According to G0W0@r²SCAN, AuIrSe4 (space group P2/m) has a calculated E$_g$^G₀W₀ of 0.56 eV.
At the r²SCAN+rVV10 level, AcTiO$_3$ (space group Pm-3m) shows a ρ of 8.49 g/cm³, a ΔE vs. competing phases of -28 meV per atom, a cohesion energy of 7.04 eV/atom and a DOS at E$_F$ of 0.35 per eV per atom.
According to r²SCAN+rVV10, the Ti$_3$N$_2$(010) surface (space group Immm) has an E$_{surf}$ of 2.1 J/m^2.
At the HSE06 hybrid DFT level, AgZn$_2$InTe$_4$ (space group I-42m) shows a calculated energy band gap of 1.5 eV.
According to the study of a defect (r²SCAN, against HSE06's band edges), Li at an interstitial site in AgGeSiP$_3$ (space group Cm) has a defect formation energy E$_f$ (E$_F$ at midgap, most favorable chemical potentials) of 1.46 eV and a formation energy of the interstitial with the Fermi level at midgap, referenced to the pure element of 0.01 eV.
At the the study of adsorption in HSE06 (starting from r²SCAN's structures) level, the Gd$_3$AlO(100) surface (space group Pm-3m) shows a ΔE_H* (HSE06) of -0.94 eV.
According to r²SCAN+rVV10, CdZnGe$_2$Sb$_4$ (space group I-4) has a calculated energy band gap of 0.0 eV.
According to r²SCAN+DMFT at 600 K with a fixed double counting, Ni7Ir3 (space group C2/m) (double counting: fixed, kelvin: 600) has a magnetic-ion contribution to the states at the poorer edge of the DMFT gap (0 if there is no gap or a wide band sets it) of 0.00 %.